DFT results

formula & space group & case & method & V/N [A^3/atom] \\
\hline
CdHgSe2 (cadmium mercury selenide) & P3m1, trigonal & -1% (0001) biaxial strain & Stillinger-Weber (force field) & 28 \\
SnGe3 (tin germanide) & P63mc, hexagonal & - & DFT (PBE) & 27 \\